DFT results

- Rb3YNp2S6 in C2/m: r2SCAN+rVV10 atomic volume 28.1 Å³/atom
- Pd1 Y6 Zn1 in I4/mmm, tetragonal: r2SCAN meta-GGA atomic volume 28.1 Å³/atom
- Ca1 Ga1 in I4/mmm, tetragonal: r2SCAN meta-GGA atomic volume 24.0 Å³/atom
- C₁₅H₈BrCl₂FO in Pc, monoclinic: r2SCAN+rVV10 atomic volume 12.3 Å³/atom
- Ba12 Mg1 Sr3 in P4/mmm, tetragonal: r2SCAN meta-GGA atomic volume 61.4 Å³/atom
- Ba1 Br5 La1 in C2/c, monoclinic: r2SCAN+rVV10 atomic volume 31.7 Å³/atom
- Ce1 S1 Sb1 in P4/nmm, tetragonal: r2SCAN+rVV10 atomic volume 25.5 Å³/atom
- Mn1 Ta4 in I4/m, tetragonal: r2SCAN meta-GGA atomic volume 16.6 Å³/atom
- Rh1 Si1 Y1 in P4/nmm, tetragonal: r2SCAN meta-GGA atomic volume 18.8 Å³/atom
- Ag5 Sn2 Sr1 in Immm, orthorhombic: r2SCAN meta-GGA atomic volume 23.0 Å³/atom
- Ag4 S4 Si1 in C2, monoclinic: r2SCAN meta-GGA atomic volume 20.6 Å³/atom
- La2 O6 Pt1 Zn1 in C2/m, monoclinic: r2SCAN meta-GGA atomic volume 12.6 Å³/atom
- EuCoOS in P63mc: r2SCAN meta-GGA atomic volume 17.2 Å³/atom
- Co3 Ge2 In1 in P6/mmm, hexagonal: r2SCAN meta-GGA atomic volume 14.7 Å³/atom
- Al7 Fe5 Y1 in Imm2, orthorhombic: r2SCAN meta-GGA atomic volume 14.5 Å³/atom
- Ca2 In5 Pd3 in Cmc2₁, orthorhombic: r2SCAN meta-GGA atomic volume 22.0 Å³/atom
- Mn2 Ru1 Te6 in P3̄1m, trigonal: r2SCAN+rVV10 atomic volume 25.5 Å³/atom
- Ag1 I3 Li2 in Cc, monoclinic: r2SCAN+rVV10 atomic volume 32.7 Å³/atom
- As3 La2 Rh4 Sc1 in P4̄m2, tetragonal: r2SCAN meta-GGA atomic volume 18.9 Å³/atom
- F6 Mo1 Ti1 in C2/m, monoclinic: r2SCAN+U atomic volume 15.7 Å³/atom
- Co1 Rh2 Sc6 in Fmmm, orthorhombic: r2SCAN meta-GGA atomic volume 19.5 Å³/atom
- Os1 Sb1 Se1 in P2₁/c, monoclinic: r2SCAN meta-GGA atomic volume 20.2 Å³/atom
- Au2 Ba3 Rh1 in Pnma, orthorhombic: r2SCAN meta-GGA atomic volume 32.4 Å³/atom
- C1 Co1 Li2 O7 S1 in P2₁/m, monoclinic: r2SCAN+U atomic volume 11.4 Å³/atom